First-principles data

Compound; Case; Method; Remark; Result
amorphous InGaZnO₄ (a-InGaZnO₄); O atom (neighbours Ga at 1.85 Å (which has 4 O), Ga at 1.94 Å (4 O), Zn at 1.96 Å (4 O)), quenched, defect-free, sample ID 5, 1 eV broadening applied, energy calibrant: measured ZnO peak; LAK with a full core hole on r2SCAN geometries; "not checked against measurements; a learned potential made the glass"; "peak absorption cross section at the oxygen K edge (1st peak out of 3) 1.05 Mb; cross section at the 2nd of 3 maxima in the O K-edge NEXAFS 1.07 Mb; O K-edge XAS peak height (absolute cross section, 3rd of 3 peaks) 0.43 Mb"
amorphous In2O3; O atom (neighbours In at 2.14 Å (which has 6 O), In at 2.21 Å (6 O), In at 2.31 Å (6 O), In at 2.31 Å (6 O)), defect-free, quenched sample 3, 1 eV broadening, energy scale calibrated to ZnO's measured peak; r2SCAN with a full core hole; "not checked against measurements; a learned potential made the glass"; "peak absorption cross section at the oxygen K edge (1st peak out of 3) 1.02 Mb; cross section at the 2nd of 3 maxima in the O K-edge NEXAFS 0.99 Mb; O K-edge XAS peak height (absolute cross section, 3rd of 3 peaks) 0.42 Mb"
amorphous In-Ga-Zn oxide (In:Ga:Zn = 1:3:2); O atom (neighbours Ga at 1.88 Å (which has 4 O), Ga at 2.02 Å (5 O), In at 2.17 Å (6 O)), defect-free, quenched sample 3, 1 eV broadening, energy scale calibrated to ZnO's measured peak; LAK with a full core hole on r2SCAN geometries; "not checked against measurements; a learned potential made the glass"; "peak absorption cross section at the oxygen K edge (1st peak out of 2) 1.21 Mb; cross section at the 2nd of 2 maxima in the O K-edge NEXAFS 0.76 Mb"
amorphous In-Ga-Zn oxide (In:Ga:Zn = 1:2:1); O atom (neighbours Ga at 1.85 Å (which has 5 O), Ga at 1.86 Å (4 O), Zn at 1.90 Å (4 O)), defect-free, quenched sample 4, 1 eV broadening, energy scale calibrated to ZnO's measured peak; r2SCAN with a full core hole; "not checked against measurements; a learned potential made the glass"; "peak absorption cross section at the oxygen K edge (1st peak out of 2) 1.14 Mb; cross section at the 2nd of 2 maxima in the O K-edge NEXAFS 0.71 Mb"